r2SCAN+U predicts that Ni2P5O15 [P2/c, No. 13] has an average phonon frequency of 510 cm^-1, a Debye temperature θD from the average phonon frequency of 978 K, a width of the largest phonon bandgap of 91 cm^-1, a zero-point energy correction of 94.8 meV/atom and a specific heat at constant volume at 298 K of 0.684 kJ/(kg K).
r2SCAN predicts that palladium monoselenide (PdSe) [P42/m, No. 84] has an average phonon frequency of the Pd atoms of 143 cm^-1 and an average phonon frequency of the Se atoms of 185 cm^-1.
r2SCAN predicts that kotulskite (palladium monotelluride) [P63/mmc, No. 194] has an average phonon frequency of the Pd atoms of 100 cm^-1 and an average phonon frequency of the Te atoms of 100 cm^-1.
r2SCAN+rVV10 predicts that CdMgTe2 [P3m1, No. 156] has an average phonon frequency of the Mg atoms of 227 cm^-1, an average phonon frequency of the Cd atoms of 95 cm^-1 and an average phonon frequency of the Te atoms of 99 cm^-1.
r2SCAN gives IrFe15 [Pm-3m, No. 221] an average phonon frequency of the Fe atoms of 218 cm^-1 and an average phonon frequency of the Ir atoms of 141 cm^-1.
r2SCAN+rVV10 predicts that InSbS3 [Pnma, No. 62] has an average phonon frequency of the In atoms of 119 cm^-1, an average phonon frequency of the Sb atoms of 103 cm^-1 and an average phonon frequency of the S atoms of 232 cm^-1.
r2SCAN predicts that Y7LaO12 [C2/c, No. 15] has an average phonon frequency of the La atoms of 143 cm^-1, an average phonon frequency of the Y atoms of 197 cm^-1 and an average phonon frequency of the O atoms of 391 cm^-1.
r2SCAN gives L10 CuNi an average phonon frequency of the Ni atoms of 193 cm^-1 and an average phonon frequency of the Cu atoms of 193 cm^-1.
r2SCAN gives SrB2S4 [P21/c, No. 14] an average phonon frequency of the Sr atoms of 98 cm^-1, an average phonon frequency of the B atoms of 599 cm^-1 and an average phonon frequency of the S atoms of 284 cm^-1.
r2SCAN gives TaTlS3 [Pnma, No. 62] an average phonon frequency of the Tl atoms of 39 cm^-1, an average phonon frequency of the Ta atoms of 116 cm^-1 and an average phonon frequency of the S atoms of 242 cm^-1.
r2SCAN+rVV10 gives In4MnMgSe8 [R3m, No. 160] an average phonon frequency of 139 cm^-1, a Debye temperature θD from the average phonon frequency of 267 K, a width of the largest phonon bandgap of 21 cm^-1, a zero-point energy correction of 25.9 meV/atom and a specific heat at constant volume at 298 K of 0.285 kJ/(kg K).
r2SCAN gives Sr5B4TeO14 [P4/mnc, No. 128] an average phonon frequency of the Sr atoms of 129 cm^-1, an average phonon frequency of the B atoms of 892 cm^-1, an average phonon frequency of the Te atoms of 249 cm^-1 and an average phonon frequency of the O atoms of 468 cm^-1.
r2SCAN predicts that Pt3Sr2O9 [I23, No. 197] has an average phonon frequency of the Sr atoms of 117 cm^-1, an average phonon frequency of the Pt atoms of 200 cm^-1 and an average phonon frequency of the O atoms of 464 cm^-1.
r2SCAN predicts that LaAsP4 [P21/m] has an average phonon frequency of 239 cm^-1, a Debye temperature θD from the average phonon frequency of 458 K, a width of the largest phonon bandgap of 64 cm^-1, a zero-point energy correction of 44.4 meV/atom and a specific heat at constant volume at 298 K of 0.387 kJ/(kg K).
r2SCAN gives Sn2RuNiTa2 [I-42d, No. 122] an average phonon frequency of the Ta atoms of 134 cm^-1, an average phonon frequency of the Ni atoms of 219 cm^-1, an average phonon frequency of the Ru atoms of 210 cm^-1 and an average phonon frequency of the Sn atoms of 159 cm^-1.
r2SCAN predicts that VZrP [Pnma, No. 62] has an average phonon frequency of the Zr atoms of 191 cm^-1, an average phonon frequency of the V atoms of 253 cm^-1 and an average phonon frequency of the P atoms of 330 cm^-1.